{"compound": "formation of Al(N(CH3)2)* and Me-amd* from the adsorbed Al(N(CH3)2)(Me-amd) complex on aluminum/iridium-terminated IrAl(110)", "system": "Me-amd: N,N'-dimethylacetamidinate", "method": "rev-vdW-DF2", "remark": "DFT didn't follow the whole path", "Al-N separation at the saddle point for the dissociating bond [Å]": 2.92, "imaginary frequency of the transition state (magnitude, rigid slab) [cm-1]": 47, "Bader charge on the adsorbate in the transition state (net) [e]": 0.39, "E_ZPE(TS) − E_ZPE(IS) [eV]": -0.03}
{"compound": "surface reaction Al(N(CH3)2)Cl2(ads) → AlCl2(ads) + N(CH3)2(ads) on the Al termination of Al3Ti(110)", "method": "rev-vdW-DF2", "Al-N separation at the saddle point for the dissociating bond [Å]": 3.15, "imaginary frequency of the transition state (magnitude, rigid slab) [cm-1]": 110, "Bader charge on the adsorbate in the transition state (net) [e]": -1.44, "E_ZPE(TS) − E_ZPE(IS) [eV]": -0.05}
{"compound": "formation of adsorbed atomic Al and adsorbed N(CH3)3 from Al(N(CH3)3)* on W(110)", "method": "rev-vdW-DF2", "remark": "the barrier may be too low, as DFT didn't follow the whole path", "Al-N separation at the saddle point for the dissociating bond [Å]": 3.17, "imaginary frequency of the transition state (magnitude, rigid slab) [cm-1]": 59, "Bader charge on the adsorbate in the transition state (net) [e]": 0.70, "E_ZPE(TS) − E_ZPE(IS) [eV]": -0.08}
{"compound": "the reaction Al(N(CH3)3)* → Al* + N(CH3)3* on Al/Rh-terminated RhAl(110)", "method": "rev-vdW-DF2", "Al-N separation at the saddle point for the dissociating bond [Å]": 3.48, "imaginary frequency of the transition state (magnitude, rigid slab) [cm-1]": 58, "Bader charge on the adsorbate in the transition state (net) [e]": 0.99, "E_ZPE(TS) − E_ZPE(IS) [eV]": -0.08}
{"compound": "the reaction Al(dmap)I* → AlI* + dmap* on Al/Ni-terminated NiAl(110)", "system": "dmap: 1-dimethylamino-2-propoxide", "method": "rev-vdW-DF2", "Al-N separation at the saddle point for the dissociating bond [Å]": 3.33, "imaginary frequency of the transition state (magnitude, rigid slab) [cm-1]": 46, "Bader charge on the adsorbate in the transition state (net) [e]": -0.31, "E_ZPE(TS) − E_ZPE(IS) [eV]": -0.07}
{"compound": "reaction Al(N(CH3)2)2(Me-amd)* → Al(N(CH3)2)(Me-amd)* + N(CH3)2* on Al-terminated RuAl(100)", "system": "Me-amd: N,N'-dimethylacetamidinate", "method": "rev-vdW-DF2", "Al-N separation at the saddle point for the dissociating bond [Å]": 3.35, "imaginary frequency of the transition state (magnitude, rigid slab) [cm-1]": 115, "Bader charge on the adsorbate in the transition state (net) [e]": -0.76, "E_ZPE(TS) − E_ZPE(IS) [eV]": -0.06}
{"compound": "reaction Al(C2H5)2(dmap)* → Al(C2H5)2* + dmap* on Al-terminated θ-CuAl2(001)", "system": "dmap: 1-dimethylamino-2-propoxide", "method": "rev-vdW-DF2", "remark": "the barrier may be too low, as DFT didn't follow the whole path; the barrier may be far too high, as the path may not begin at the reactant's lowest pose; an earlier saddle may be higher", "Al-N separation at the saddle point for the dissociating bond [Å]": 2.93, "imaginary frequency of the transition state (magnitude, rigid slab) [cm-1]": 77, "E_ZPE(TS) − E_ZPE(IS) [eV]": -0.05}
{"compound": "the reaction AlH2(Me-amd)* → AlH2* + Me-amd* on Al/Sc-terminated Al3Sc(111)", "system": "Me-amd: N,N'-dimethylacetamidinate", "method": "rev-vdW-DF2", "remark": "DFT didn't follow the whole path", "Al-N separation at the saddle point for the dissociating bond [Å]": 1.97, "imaginary frequency of the transition state (magnitude, rigid slab) [cm-1]": 148, "Bader charge on the adsorbate in the transition state (net) [e]": -0.54, "E_ZPE(TS) − E_ZPE(IS) [eV]": 0.01}